(111)-oriented L12 In3Sc surface (Pm-3m, #221), 5.1 Å thin film | PBEsol | mean distance to the nearest neighbour 2.994 Å | distance between the film's outermost nuclei 2.823 Å | shortest distance between two atoms 2.994 Å
open-framework Si (Si24), neutral monovacancy (site 2 of 3), simulation box of 60 atoms | SCC-DFTB (tight binding) | net spin moment of the cell 0.000 μB | largest spin moment on one atom 0.000 μB
(010)-oriented AlB2InSb4 surface (Cm, #8), 10.1 Å thin film | PET-OMat-S (machine-learned potential) | surface energy 0.28 J/m2
In2GaAs2Sb (Imm2), (100) surface, 8.8 Å film | HSE06 | ionization energy 5.23 eV
Li2O6SbTa (R-3, #148) | HSE06@PBE | calculated smallest direct gap 5.051 eV
BaTaO3 (Pm-3m), neutral Ba vacancy, 35-atom cell, from the pure elements | PET-OMat-S (machine-learned potential) | formation energy 1.08 eV
AlCo2Fe3Ni2 (I4mm, #107) | revPBE (remark: doubtful: it includes the strain energy of another functional's geometry) | formation energy -0.16 eV/atom
(11-20)-oriented WZ AlAs surface, 10.0 Å thin film | PBE0@PBE | electron affinity 3.37 eV; vs lab value: AlAs (zincblende, F-43m): electron affinity 3.5 eV (298 K)